DFT results

Calculations on Ba1 Ge6 (space group Cmcm) with r²SCAN yield a TCR at 300 K of 0.35 % per K, an electrical resistivity at 77 K of 8.2 micro-ohm cm, a 8 nm wire resistivity at 300 K along the best of three axes of 19 micro-ohm cm, a 300 K current-weighted mean free path of conduction electrons of 4.8 nm, a transport relaxation time τtr (Drude model, 300 K) of 5.9 fs and an electronic contribution to the thermal conductivity at 300 K (Wiedemann–Franz law) of 18 W/m-K. With r²SCAN, we obtain for SrLaPd4In2 (space group P-6m2) a TCR at 300 K of 0.34 % per K, an electrical resistivity at 77 K of 3.7 micro-ohm cm, a 8 nm wire resistivity at 300 K along the best of three axes of 23 micro-ohm cm, a 300 K current-weighted mean free path of conduction electrons of 8.4 nm, a transport relaxation time τtr (Drude model, 300 K) of 12 fs and an electronic contribution to the thermal conductivity at 300 K (Wiedemann–Franz law) of 43 W/m-K. With PBEsol with spin–orbit coupling, we obtain for B2 MgAu (space group Pm-3m) a TCR at 300 K of 0.34 % per K, an electrical resistivity at 77 K of 1.6 micro-ohm cm, a 8 nm wire resistivity at 300 K along the best of three axes of 16 micro-ohm cm, a 300 K current-weighted mean free path of conduction electrons of 14 nm, a transport relaxation time τtr (Drude model, 300 K) of 9.5 fs and an electronic contribution to the thermal conductivity at 300 K (Wiedemann–Franz law) of 100 W/m-K. With PBEsol with spin–orbit coupling, we obtain for Ca2 Mg1 Pt2 (space group Immm) a TCR at 300 K of 0.35 % per K, an electrical resistivity at 77 K of 2.1 micro-ohm cm, a 8 nm wire resistivity at 300 K along the best of three axes of 23 micro-ohm cm, a 300 K current-weighted mean free path of conduction electrons of 15 nm, a transport relaxation time τtr (Drude model, 300 K) of 21 fs and an electronic contribution to the thermal conductivity at 300 K (Wiedemann–Franz law) of 64 W/m-K. With r²SCAN, we obtain for TiP (titanium phosphide) (space group P63/mmc) a TCR at 300 K of 0.41 % per K, an electrical resistivity at 77 K of 2.1 micro-ohm cm, a 8 nm wire resistivity at 300 K along the best of three axes of 43 micro-ohm cm, a 300 K current-weighted mean free path of conduction electrons of 8.5 nm, a transport relaxation time τtr (Drude model, 300 K) of 22 fs and an electronic contribution to the thermal conductivity at 300 K (Wiedemann–Franz law) of 27 W/m-K. Calculations on Hf3 Te2 (space group I4/mmm) with PBEsol with spin–orbit coupling yield a TCR at 300 K of 0.34 % per K, an electrical resistivity at 77 K of 14 micro-ohm cm, a 8 nm wire resistivity at 300 K along the best of three axes of 68 micro-ohm cm, a 300 K current-weighted mean free path of conduction electrons of 4.7 nm, a transport relaxation time τtr (Drude model, 300 K) of 8.6 fs and an electronic contribution to the thermal conductivity at 300 K (Wiedemann–Franz law) of 11 W/m-K. Calculations on Ag2 Al7 Ca3 (space group R-3m) with r²SCAN yield a TCR at 300 K of 0.38 % per K, an electrical resistivity at 77 K of 2.1 micro-ohm cm, a 8 nm wire resistivity at 300 K along the best of three axes of 26 micro-ohm cm, a 300 K current-weighted mean free path of conduction electrons of 9.8 nm, a transport relaxation time τtr (Drude model, 300 K) of 13 fs and an electronic contribution to the thermal conductivity at 300 K (Wiedemann–Franz law) of 43 W/m-K. Calculations on W2C (ditungsten carbide) (space group Pbcn) with r²SCAN yield a TCR at 300 K of 0.38 % per K, an electrical resistivity at 77 K of 5.3 micro-ohm cm, a 8 nm wire resistivity at 300 K along the best of three axes of 37 micro-ohm cm, a 300 K current-weighted mean free path of conduction electrons of 3.6 nm, a transport relaxation time τtr (Drude model, 300 K) of 5.9 fs and an electronic contribution to the thermal conductivity at 300 K (Wiedemann–Franz law) of 22 W/m-K. With PBEsol with spin–orbit coupling, we obtain for Li8Pb3 (space group R-3m) a TCR at 300 K of 0.37 % per K, an electrical resistivity at 77 K of 4.5 micro-ohm cm, a 8 nm wire resistivity at 300 K along the best of three axes of 44 micro-ohm cm, a 300 K current-weighted mean free path of conduction electrons of 9.4 nm, a transport relaxation time τtr (Drude model, 300 K) of 13 fs and an electronic contribution to the thermal conductivity at 300 K (Wiedemann–Franz law) of 27 W/m-K. With r²SCAN, we obtain for RhTe (rhodium monotelluride) (space group P63/mmc) a TCR at 300 K of 0.35 % per K, an electrical resistivity at 77 K of 4.8 micro-ohm cm, a 8 nm wire resistivity at 300 K along the best of three axes of 31 micro-ohm cm, a 300 K current-weighted mean free path of conduction electrons of 4.6 nm, a transport relaxation time τtr (Drude model, 300 K) of 6.1 fs and an electronic contribution to the thermal conductivity at 300 K (Wiedemann–Franz law) of 30 W/m-K. With r²SCAN, we obtain for Ba1 Ge3 Pd1 (space group I4mm) a TCR at 300 K of 0.35 % per K, an electrical resistivity at 77 K of 4.0 micro-ohm cm, a 8 nm wire resistivity at 300 K along the best of three axes of 34 micro-ohm cm, a 300 K current-weighted mean free path of conduction electrons of 8.0 nm, a transport relaxation time τtr (Drude model, 300 K) of 9.0 fs and an electronic contribution to the thermal conductivity at 300 K (Wiedemann–Franz law) of 33 W/m-K. Calculations on Ti4GaC3 MAX phase with r²SCAN yield a TCR at 300 K of 0.42 % per K, an electrical resistivity at 77 K of 2.4 micro-ohm cm, a 8 nm wire resistivity at 300 K along the best of three axes of 30 micro-ohm cm, a 300 K current-weighted mean free path of conduction electrons of 13 nm, a transport relaxation time τtr (Drude model, 300 K) of 26 fs and an electronic contribution to the thermal conductivity at 300 K (Wiedemann–Franz law) of 38 W/m-K. Calculations on TaNi2 (space group I4/mmm) with r²SCAN yield a TCR at 300 K of 0.36 % per K, an electrical resistivity at 77 K of 2.9 micro-ohm cm, a 8 nm wire resistivity at 300 K along the best of three axes of 29 micro-ohm cm, a 300 K current-weighted mean free path of conduction electrons of 9.1 nm, a transport relaxation time τtr (Drude model, 300 K) of 15 fs and an electronic contribution to the thermal conductivity at 300 K (Wiedemann–Franz law) of 40 W/m-K. With r²SCAN, we obtain for Ca1 Ge1 (space group Cmcm) a TCR at 300 K of 0.36 % per K, an electrical resistivity at 77 K of 5.5 micro-ohm cm, a 8 nm wire resistivity at 300 K along the best of three axes of 43 micro-ohm cm, a 300 K current-weighted mean free path of conduction electrons of 9.4 nm, a transport relaxation time τtr (Drude model, 300 K) of 15 fs and an electronic contribution to the thermal conductivity at 300 K (Wiedemann–Franz law) of 20 W/m-K. Calculations on Ge1 Ni1 Sr1 (space group Pnma) with r²SCAN yield a TCR at 300 K of 0.35 % per K, an electrical resistivity at 77 K of 11 micro-ohm cm, a 8 nm wire resistivity at 300 K along the best of three axes of 50 micro-ohm cm, a 300 K current-weighted mean free path of conduction electrons of 4.6 nm, a transport relaxation time τtr (Drude model, 300 K) of 13 fs and an electronic contribution to the thermal conductivity at 300 K (Wiedemann–Franz law) of 12 W/m-K. Calculations on Dy1 In1 Mg1 (space group P-62m) with r²SCAN yield a TCR at 300 K of 0.35 % per K, an electrical resistivity at 77 K of 7.1 micro-ohm cm, a 8 nm wire resistivity at 300 K along the best of three axes of 47 micro-ohm cm, a 300 K current-weighted mean free path of conduction electrons of 23 nm, a transport relaxation time τtr (Drude model, 300 K) of 42 fs and an electronic contribution to the thermal conductivity at 300 K (Wiedemann–Franz law) of 20 W/m-K. With r²SCAN, we obtain for Cu1 Sn2 Sr1 (space group Cmcm) a TCR at 300 K of 0.34 % per K, an electrical resistivity at 77 K of 5.0 micro-ohm cm, a 8 nm wire resistivity at 300 K along the best of three axes of 36 micro-ohm cm, a 300 K current-weighted mean free path of conduction electrons of 9.0 nm, a transport relaxation time τtr (Drude model, 300 K) of 9.4 fs and an electronic contribution to the thermal conductivity at 300 K (Wiedemann–Franz law) of 31 W/m-K. With r²SCAN, we obtain for Pt1 Sc3 Zn2 (space group P-3m1) a TCR at 300 K of 0.35 % per K, an electrical resistivity at 77 K of 8.1 micro-ohm cm, a 8 nm wire resistivity at 300 K along the best of three axes of 52 micro-ohm cm, a 300 K current-weighted mean free path of conduction electrons of 3.5 nm, a transport relaxation time τtr (Drude model, 300 K) of 7.1 fs and an electronic contribution to the thermal conductivity at 300 K (Wiedemann–Franz law) of 18 W/m-K. Calculations on Ga5 Pt1 Sc3 (space group P-62m) with r²SCAN yield a TCR at 300 K of 0.37 % per K, an electrical resistivity at 77 K of 3.7 micro-ohm cm, a 8 nm wire resistivity at 300 K along the best of three axes of 36 micro-ohm cm, a 300 K current-weighted mean free path of conduction electrons of 13 nm, a transport relaxation time τtr (Drude model, 300 K) of 26 fs and an electronic contribution to the thermal conductivity at 300 K (Wiedemann–Franz law) of 26 W/m-K. Calculations on Cu1 Sn2 Zr1 (space group P4/nmm) with PBEsol with spin–orbit coupling yield a TCR at 300 K of 0.35 % per K, an electrical resistivity at 77 K of 5.5 micro-ohm cm, a 8 nm wire resistivity at 300 K along the best of three axes of 45 micro-ohm cm, a 300 K current-weighted mean free path of conduction electrons of 5.7 nm, a transport relaxation time τtr (Drude model, 300 K) of 9.1 fs and an electronic contribution to the thermal conductivity at 300 K (Wiedemann–Franz law) of 24 W/m-K. Calculations on In1 Pd1 Pr1 (space group P-62m) with r²SCAN yield a TCR at 300 K of 0.34 % per K, an electrical resistivity at 77 K of 16 micro-ohm cm, a 8 nm wire resistivity at 300 K along the best of three axes of 57 micro-ohm cm, a 300 K current-weighted mean free path of conduction electrons of 3.0 nm, a transport relaxation time τtr (Drude model, 300 K) of 5.3 fs and an electronic contribution to the thermal conductivity at 300 K (Wiedemann–Franz law) of 9.7 W/m-K. With r²SCAN, we obtain for Ge1 Rh1 Y1 (space group Pnma) a TCR at 300 K of 0.35 % per K, an electrical resistivity at 77 K of 8.8 micro-ohm cm, a 8 nm wire resistivity at 300 K along the best of three axes of 51 micro-ohm cm, a 300 K current-weighted mean free path of conduction electrons of 5.2 nm, a transport relaxation time τtr (Drude model, 300 K) of 11 fs and an electronic contribution to the thermal conductivity at 300 K (Wiedemann–Franz law) of 15 W/m-K. Calculations on Hf1 Rh3 Zn2 (space group P-3m1) with r²SCAN yield a TCR at 300 K of 0.36 % per K, an electrical resistivity at 77 K of 1.7 micro-ohm cm, a 8 nm wire resistivity at 300 K along the best of three axes of 28 micro-ohm cm, a 300 K current-weighted mean free path of conduction electrons of 19 nm, a transport relaxation time τtr (Drude model, 300 K) of 28 fs and an electronic contribution to the thermal conductivity at 300 K (Wiedemann–Franz law) of 71 W/m-K. Calculations on SnP (space group I4mm) with PBEsol with spin–orbit coupling yield a TCR at 300 K of 0.38 % per K, an electrical resistivity at 77 K of 1.0 micro-ohm cm, a 8 nm wire resistivity at 300 K along the best of three axes of 17 micro-ohm cm, a 300 K current-weighted mean free path of conduction electrons of 16 nm, a transport relaxation time τtr (Drude model, 300 K) of 11 fs and an electronic contribution to the thermal conductivity at 300 K (Wiedemann–Franz law) of 95 W/m-K.